{"compound": "SnPtS₃Te", "space_group": "Cm, monoclinic", "method": "LDA", "density of electronic states g(E) within roughly 0.4 eV on either side of the Fermi level [states/eV per atom]": 0.167}
{"compound": "Y₈CSe₃S₄", "space_group": "R3̄m, rhombohedral", "system": "neutral S-on-Se antisite defect, 32-atom supercell, referenced to the pure elements", "method": "r2SCAN", "ΔEf [eV]": -0.57}
{"compound": "L10 CoPt", "space_group": "P4/mmm, tetragonal", "system": "Cr dopant on a Pt site, doped with 25% chromium", "method": "SCAN", "density of electronic states g(E) within roughly 0.4 eV on either side of the Fermi level [states/eV per atom]": 0.996, "electron spin polarization in an energy window around EF [%]": -23.43, "total spin moment per cell [μ_B]": 12.4, "largest on-site spin moment [μ_B]": 3.294}
{"compound": "IrIn₃", "space_group": "Pnma, orthorhombic", "system": "(100) surface plane, t_film = 7.5 Å", "method": "r2SCAN", "specific surface energy [J/m^2]": 1.03}
{"compound": "Ag2Al", "space_group": "P4/nmm", "system": "(100) surface, 10.0 Å film", "method": "r2SCAN", "work function Φ [eV]": 4.16}
{"compound": "MgLa₁₄Bi", "space_group": "P4/mmm, tetragonal", "method": "r²SCAN+D3(BJ)+SOC", "density of electronic states g(E) within roughly 0.4 eV on either side of the Fermi level [states/eV per atom]": 1.348}
{"compound": "In6GaSb7", "space_group": "C2/m", "system": "Hg substituting for In (site 1 of 3), 1 in 18", "method": "BEEF-vdW", "remark": "doubtful: it includes the strain energy of another functional's geometry", "substitution energy E_sub [eV]": 0.47}
{"compound": "ScHfZn₂", "space_group": "P4/mmm, tetragonal", "system": "(110) surface plane, t_film = 4.6 Å", "method": "r²SCAN+SOC", "density of electronic states g(E) within roughly 0.2 eV on either side of the Fermi level [states/eV per atom]": 1.230}
{"compound": "M-type lutetium tantalate", "space_group": "C2/c, monoclinic", "system": "Y dopant on a Lu site, 1/4 substitution", "method": "HSE06", "substitution energy E_sub [eV]": -0.27}
{"compound": "Sr₃Mg₄Y", "space_group": "P4/mmm, tetragonal", "system": "neutral Sr self-interstitial, cell size N_atoms = 32", "method": "PBEsol", "density of electronic states g(E) within roughly 0.4 eV on either side of the Fermi level [states/eV per atom]": 0.895}
{"compound": "Mg₄Sn₃", "space_group": "Immm, orthorhombic", "system": "neutral Sn-on-Mg antisite defect (next to 7 Mg and 5 Sn), cell size N_atoms = 35", "method": "TM", "density of electronic states g(E) within roughly 0.4 eV on either side of the Fermi level [states/eV per atom]": 0.428}
{"compound": "IrNiSe₄", "space_group": "C2/m, monoclinic", "system": "S dopant on a Se site (next to 2 Ir and 1 Ni), 1/24 substitution", "method": "rVV10", "substitution energy E_sub [eV]": -0.25}
{"compound": "NiCu₄Al₂", "space_group": "Cm, monoclinic", "system": "(010) surface plane, t_film = 7.1 Å", "method": "HSEsol", "computed bandgap [eV]": 0.00}
{"compound": "Na₃CrSiCO₇", "space_group": "P2₁/m, monoclinic", "method": "HISS", "largest on-site spin moment [μ_B]": 2.567}
{"compound": "Co₂ZnGe", "space_group": "P4/mmm, tetragonal", "system": "Cu dopant on a Co site, 1/16 substitution", "method": "r2SCAN", "length of lattice vector a [Å]": 2.859, "lattice parameter c [Å]": 5.749, "mean dopant-site bond length (CN = 14) [Å]": 2.664, "relative change in volume per atom [%]": 2.309}
{"compound": "MnFe₂Ga", "space_group": "Fm3̄m, cubic", "system": "(110) surface plane, t_film = 4.0 Å", "method": "PBEsol", "remark": "not the ground state; doubtful: the run may have ended in a false, metastable or unconverged electronic or spin state", "net magnetic moment μ [μB per atom]": 0.76}
{"compound": "GaAlAsSb", "space_group": "R3m, rhombohedral", "system": "(112̄0) surface plane, t_film = 8.4 Å", "method": "r2SCAN", "EA [eV]": 4.01}
{"compound": "RuTlTeO₆", "space_group": "P312, trigonal", "system": "(112̄0) surface plane, t_film = 5.3 Å", "method": "HISS", "remark": "doubtful", "EA [eV]": 6.30}
{"compound": "ordered Mg₀.₇₅Zn₀.₂₅O", "space_group": "C2/m, monoclinic", "system": "neutral vacant Mg site (site 3 of 3), 32-atom supercell, referenced to the pure elements", "method": "LDA", "remark": "doubtful: it includes the strain energy of another functional's geometry", "ΔEf [eV]": 8.50}
{"compound": "ilmenite-type zinc metasilicate", "space_group": "R3̄, rhombohedral", "system": "Ta dopant on a Zn site, 1/8 substitution", "method": "HSE06", "computed widest gap in the density of states around EF [eV]": 4.089, "computed HOMO-LUMO gap [eV]": 1.079, "total spin moment per cell [μ_B]": 3, "largest on-site spin moment [μ_B]": 1.292}
{"compound": "Sb₆S₂Te₇", "space_group": "C2/m, monoclinic", "method": "HSE12", "average electron effective mass [m0]": 0.19}
{"compound": "Mn₃CoSi", "space_group": "P2₁3, cubic", "method": "HSE06", "computed bandgap [eV]": 0.00}
{"compound": "ordered Sn₀.₈Ge₀.₂Te", "space_group": "R3̄m, rhombohedral", "system": "(112̄0) surface plane, t_film = 4.4 Å", "method": "mBEEF", "E_vac − E_VBM [eV]": 4.65}
{"compound": "h-boron nitride", "space_group": "P6₃/mmc, hexagonal", "system": "2D slab, thickness of 2 layers", "method": "r²SCAN+rVV10", "EA [eV]": 1.01, "lab value": "BN (cubic, F-43m): electron affinity = -0.3 eV"}
{"compound": "In4Ga3As6Sb", "space_group": "Cm", "system": "Se substituting for As (site 2 of 6), 1 in 18", "method": "HSE06", "remark": "doubtful: it includes the strain energy of another functional's geometry", "substitution energy E_sub [eV]": 0.16}
{"compound": "Ti2NbRuAl4", "space_group": "Pmmm", "system": "Ta substituting for Nb, 1 in 4", "method": "r2SCAN", "substitution energy E_sub [eV]": 0.24}
{"compound": "K2NiF4-type Ca2SiO4", "space_group": "I4/mmm", "system": "Cu substituting for Ca, 1 in 10", "method": "r2SCAN", "total spin moment per cell [μ_B]": 1, "largest on-site spin moment [μ_B]": 0.583}
{"compound": "SrAgCuSi₂", "space_group": "I4̄m2, tetragonal", "system": "Pb dopant on a Si site, 1/10 substitution", "method": "PET-OMat-S (machine-learned potential)", "substitution energy E_sub [eV]": 0.66}
{"compound": "Sc₆Sn₂O", "system": "(0001)-oriented slab, ~10 Å thick, indexed on the ordered crystal's axes", "method": "r2SCAN", "work function Φ [eV]": 3.82}
{"compound": "zircon-type lutetium orthovanadate", "space_group": "I4₁/amd, tetragonal", "system": "Cd dopant on a Lu site, 1/8 substitution", "method": "rev-vdW-DF2", "remark": "doubtful: it includes the strain energy of another functional's geometry", "substitution energy E_sub [eV]": 9.00}
{"compound": "Sc₅Co", "space_group": "C2/m, monoclinic", "system": "(100) surface plane, t_film = 10.1 Å", "method": "HSEsol", "remark": "doubtful: it includes the strain energy of another functional's geometry", "specific surface energy [J/m^2]": 1.23}
{"compound": "TaWMo₂N₄", "space_group": "C2, monoclinic", "system": "neutral vacant Mo site (site 2 of 2), cell size N_atoms = 24", "method": "PBEsol", "density of electronic states g(E) within roughly 0.4 eV on either side of the Fermi level [states/eV per atom]": 0.314}